DFT results

PET-OMat-S+D3(BJ) (machine-learned potential) run on ordered AlAs0.5Sb0.5 (R3m) finished: elastic constant C44 = 28.49 GPa
DFT (PBE) run on GeLi3 (Fm-3m), keeping the Li3Pb lattice finished: elastic constant C44 = 23.45 GPa, Poisson's ratio (Hill average) = 0.120
PET-OMat-S (machine-learned potential) run on Al2AsInP2 (P3m1) finished: elastic constant C44 = 33.26 GPa, Poisson's ratio (Hill average) = 0.268, Vickers hardness (empirical estimate) = 5.678 GPa, longitudinal speed of sound in a polycrystal = 5.738 km/s, transverse speed of sound in a polycrystal = 3.232 km/s, elastic Debye temperature = 373.8 K
SevenNet-l3i5 (machine-learned potential) run on ordered GaP0.5Sb0.5 (P-4m2), keeping the In2PSb lattice finished: elastic constant C44 = 24.52 GPa, Poisson's ratio (Hill average) = -0.121, longitudinal speed of sound in a polycrystal = 3.130 km/s, transverse speed of sound in a polycrystal = 2.329 km/s, elastic Debye temperature = 236.5 K